{"compound": "In2GaP2Sb", "space_group": "I-4m2", "system": "Pb substituting for In, 1 in 10", "method": "r²SCAN+rVV10", "remark": "doubtful: it includes the strain energy of another functional's geometry", "substitution energy [eV]": 1.5}
{"compound": "zinc-blende BN", "system": "As substituting for B, 1 out of 27", "method": "r²SCAN-L", "substitution energy [eV]": 13.1}
{"compound": "MoW₆Nb", "space_group": "No. 123", "system": "Sc substituting for Nb, 1 out of 4", "method": "HSE06", "substitution energy [eV]": 1.0}
{"compound": "ordered PtSSe₀.₇₅Te₀.₂₅", "space_group": "No. 6", "system": "Bi substituting for S (site 3 of 4), 1 out of 8", "method": "LDA", "remark": "doubtful: it includes the strain energy of another functional's geometry", "substitution energy [eV]": 0.9}
{"compound": "ZnCa₃O", "space_group": "No. 166", "system": "F substituting for O, 1 out of 7", "method": "SevenNet-l3i5 (machine-learned potential)", "substitution energy [eV]": 0.2}
{"compound": "Cu3Au-type Cu₃Pd", "system": "Mg substituting for Pd, 1 out of 8", "method": "BEEF-vdW", "substitution energy [eV]": 0.0}
{"compound": "Rb₂SeF₄Br₂", "space_group": "No. 139", "system": "Cs substituting for Rb, 1 out of 8", "method": "PBEsol", "substitution energy [eV]": 0.0}
{"compound": "InPd₆Mn", "space_group": "No. 123", "system": "Tl substituting for In, 1 out of 4", "method": "rMS-RPBEl", "remark": "doubtful: it includes the strain energy of another functional's geometry", "substitution energy [eV]": 1.0}
{"compound": "AlB2-type ScB₂", "system": "Lu substituting for Sc, 1 out of 18", "method": "r²SCAN+D3(BJ)+SOC", "remark": "doubtful: it includes the strain energy of another functional's geometry", "substitution energy [eV]": 0.5}
{"compound": "Pd₆HfSc", "space_group": "No. 194", "system": "Y substituting for Sc, 1 out of 4", "method": "PET-OMat-S (machine-learned potential)", "substitution energy [eV]": 0.1}
{"compound": "Pd₆TaMg", "space_group": "No. 123", "system": "In substituting for Mg, 1 out of 4", "method": "PBEsol", "substitution energy [eV]": 0.0}
{"compound": "PtSnTaS₆", "space_group": "No. 1", "system": "vanadium substituting for Ta, 1 out of 4", "method": "HSE06", "remark": "doubtful: it includes the strain energy of another functional's geometry", "substitution energy [eV]": -1.9}
{"compound": "Sn₂Ir", "space_group": "No. 225", "system": "Sb substituting for Sn, 1 out of 16", "method": "AM05", "remark": "doubtful: it includes the strain energy of another functional's geometry", "substitution energy [eV]": 0.0}
{"compound": "In2BP3", "space_group": "I-4m2", "system": "Zn substituting for In, 1 in 10", "method": "mBEEF", "remark": "doubtful: it includes the strain energy of another functional's geometry", "substitution energy [eV]": 0.1}
{"compound": "Co₂NiGe₂", "space_group": "No. 51", "system": "Au substituting for Co (10-fold site), 1 out of 12", "method": "r2SCAN", "remark": "doubtful: it includes the strain energy of another functional's geometry", "substitution energy [eV]": 1.2}
{"compound": "Ruddlesden-Popper ZrBa₂O₄", "system": "Ag substituting for Zr, 1 out of 5", "method": "PBEsol", "substitution energy [eV]": 11.1}
{"compound": "Sc₈Si₃Te₄Se", "space_group": "No. 166", "system": "Mo substituting for Sc (next to 3 Si and 3 Te), 1 out of 16", "method": "PET-OMat-S (machine-learned potential)", "substitution energy [eV]": 2.6}
{"compound": "Hf2Ti3N4", "space_group": "P-3m1", "system": "C substituting for N (site 2 of 2), 1 in 16", "method": "r2SCAN", "substitution energy [eV]": 1.4}
{"compound": "Ni₅YB₂", "space_group": "No. 71", "system": "Zr substituting for Y, 1 out of 4", "method": "PBEsol", "substitution energy [eV]": -0.1}
{"compound": "Mo₃Ge₄Si₂", "space_group": "No. 12", "system": "As substituting for Ge (next to 3 Ge, 5 Mo and 2 Si), 1 out of 12", "method": "PBEsol", "substitution energy [eV]": 0.2}
{"compound": "CsCl-type FeSi", "system": "Sn substituting for Fe, 1 out of 16", "method": "SevenNet-0 (machine-learned potential)", "substitution energy [eV]": 3.7}
{"compound": "CuLuSrSe₃", "space_group": "No. 63", "system": "S substituting for Se (5-fold site), 1 out of 18", "method": "PBEsol", "substitution energy [eV]": -0.3}
{"compound": "Ga₂HgSe₃Te", "space_group": "No. 1", "system": "In substituting for Hg, 1 out of 5", "method": "r²SCAN+D3(BJ)-ATM", "remark": "doubtful: it includes the strain energy of another functional's geometry", "substitution energy [eV]": 0.2}
{"compound": "La3AgSnS7", "space_group": "P63", "system": "As substituting for S (site 3 of 3), 1 in 28", "method": "HSE06", "remark": "doubtful: it includes the strain energy of another functional's geometry", "substitution energy [eV]": 2.7}